Simulation summary

| formula | system | functional | remark | a-axis relative permittivity between −1 and +1 MV/cm | field-induced polarization along a at 1 MV/cm (stiffer sense) [μC/cm2] | a-axis stored energy density U at 1 MV/cm for the stiffer polarity [J/cm³] | induced dipole moment per unit volume along a at 1 MV/cm (softer bias polarity) [μC/cm2] | a-axis stored energy density U at 1 MV/cm for the softer polarity [J/cm³] |
|---|---|---|---|---|---|---|---|---|
| perovskite SrTiO3:Al,F (1 Al_Ti + 1 F_O per 8 f.u.) | 0 K clamped monodomain response, lowest-energy atomic arrangement found, zero-stress geometry in P1, axes a_pc ≤ b_pc ≤ c_pc | r2SCAN+rVV10 with PBEsol's Born charges and ε∞ | this method missed its lab check; the cell is polar, so this may be a frozen ferroelectric's response; its symmetry isn't settled; omits the quantum motion that keeps real SrTiO3 non-polar | 131 | 11.16 | 4.59 | 11.95 | 4.79 |